{"formula": "hydroxyl-covered monoclinic HfO2(-111) with OH densities of 2.3 nm⁻² (terminal) and 2.3 nm⁻² (bridging)", "case": "surface Hf atom (bonded to 7 O; 1.8 Å below the adsorbate-free surface's top heavy atom) beside intact adsorbed HfCl4, at a coverage of 0.76/nm²", "xc": "HSE06 ΔSCF on r2SCAN+rVV10 geometries", "remark": "its lab check passed, but had no case like this; partly dissociated, with a bond stretched by over 18%; its calibration, in a metal, may not carry over; at best metastable, as a reacted form is lower; a bond of the surface opens; less sure for a transition metal in a compound", "core-level Hf 4f7/2 binding energy (from the vacuum level of the adsorbate-free surface, calibrated to one measured line) [eV]": 21.30}